Computed values

crystal & system & functional & remark & core-level Rh 3d5/2 binding energy (from the Fermi level, calibrated to one measured line) [eV] & core-level Rh 3d5/2 binding-energy shift (relative to the substrate's own line) [eV] & initial-state part of the Rh 3d5/2 shift (relative to the substrate's own line) [eV] & final-state (screening) part of the Rh 3d5/2 shift (relative to the substrate's own line) [eV] \\
\hline
clean Rh(111) surface & surface Rh atom (bonded to 9 Rh, and to C and W of the adsorbate; level with the adsorbate-free surface's top heavy atom; one of 3 alike) beside the adsorbed product of the step W(CO)5* → W(CO)4* + CO* (earlier: W(CO)6 dissociates at its bond to CO), coverage 1.01 per nm² & r2SCAN ΔSCF on r2SCAN+rVV10 geometries & its lab check passed, but had no case like this; the product may have lower forms & 307.20 & -0.02 & -0.27 & 0.25 \\